TiSnSe4 [P-3m1, No. 164], substitutional vanadium impurity at the titanium site, biaxial ε_∥ = +1% on (0001), doping level 1/4
functional: SevenNet-l3i5 (machine-learned potential)
remark: doubtful: it includes the strain energy of another functional's geometry
substitution energy: 1.6 eV

MoSiC2 [P63mc], Al substituting for Si, 1 in 8
functional: PBE
substitution energy: 0.2 eV

ordered GaSe0.875S0.125 [Cm, No. 8], substitutional aluminum impurity at the gallium site (AlGa) (site 2 of 8), 1/16 substitution
functional: PBE+D3(BJ)
substitution energy: -0.4 eV

zirconium chloride [P-1, No. 2], substitutional bromine impurity at the chlorine site (BrCl) (1-fold site), 1/24 substitution
functional: r2SCAN+D3(BJ)
substitution energy: 0.4 eV

Ge7Si5 [R3], As substituting for Si (site 1 of 5), 1 in 10
functional: PET-OMAD-S (machine-learned potential)
substitution energy: 0.4 eV

KNaMg2F6 [P4/mmm], Rb substituting for K, 1 in 4
functional: r²SCAN
substitution energy: 0.2 eV

NbN [P-3m1], Cl substituting for N, 1 in 18
functional: MACE-MPA-0 (machine-learned potential)
substitution energy: 3.0 eV

L21 MnFe2Al, substitutional molybdenum impurity at the iron site (MoFe), 1/16 substitution
functional: AM05
remark: not the ground state; doubtful: it includes the strain energy of another functional's geometry
substitution energy: 1.4 eV

HfSiC2 [P1, No. 1], substitutional nitrogen impurity at the carbon site (NC) (site 6 of 8), 1/16 substitution
functional: LDA
remark: doubtful: it includes the strain energy of another functional's geometry
substitution energy: -3.2 eV

ordered Ge0.75Si0.25 [P6_3mc, No. 186], substitutional gallium impurity at the germanium site (GaGe) (next to 4 Ge), 1/24 substitution
functional: r²SCAN
remark: doubtful: it includes the strain energy of another functional's geometry
substitution energy: 0.1 eV

LaBC [I4mm], Ba substituting for La, 1 in 8
functional: r²SCAN
substitution energy: 2.1 eV

Hg5In2Te8 [I-4m2, No. 119], substitutional gallium impurity at the mercury site (GaHg) (site 1 of 2), 1/10 substitution
functional: r²SCAN
remark: doubtful: it includes the strain energy of another functional's geometry
substitution energy: -0.1 eV

magnesium aluminium oxide [Imma, No. 74], substitutional silicon impurity at the aluminum site (SiAl) (6-fold site), 1/8 substitution
functional: PBEsol
remark: doubtful: it includes the strain energy of another functional's geometry
substitution energy: 4.0 eV

Na3SbSeS3 [R3m, No. 160], substitutional titanium impurity at the antimony site (TiSb), 1/4 substitution
functional: PW91
remark: doubtful: it includes the strain energy of another functional's geometry
substitution energy: -2.8 eV

HfZr2TiO8 [P2, No. 3], substitutional sulfur impurity at the oxygen site (SO) (site 2 of 4), 1/32 substitution
functional: r2SCAN+D3(BJ)-ATM
remark: doubtful: it includes the strain energy of another functional's geometry
substitution energy: 4.4 eV

TiGeSi [F222, No. 22], substitutional gallium impurity at the germanium site (GaGe), 1/12 substitution
functional: MACE-MPA-0 (machine-learned potential)
substitution energy: 0.2 eV